DFT results

Formula & Space group & Case & Functional & Remark & Result \\
\hline
NiAs-type ScTe & P63/mmc & - & PBEsol + Boltzmann transport with electron-phonon scattering & the same calculation in r2SCAN missed its lab check; without dispersion, so weakly bound layers or chains may lie too far apart & phonon-limited resistivity at 295 K (along a) 54.2 μΩ cm; phonon-limited resistivity at 295 K (along c) 34.5 μΩ cm; phonon-limited resistivity at 295 K (from the conductivity's mean over directions) 45.5 μΩ cm; electron mean free path at 295 K, as ρλ over the phonon-limited resistivity 3.86 nm \\
Ti-doped Pbcn HfO2 (6.25 cat.% Ti) & - & ε_xx = ε_yy = +2% referred to the polar phase's (111) plane, this phase's own lowest-energy orientation, one SQS realization, Hf30Ti2O64 & HSE06 on r2SCAN+rVV10 geometries & not checked against measurements & energy relative to the polar Pca21 film -8.9 meV per formula unit \\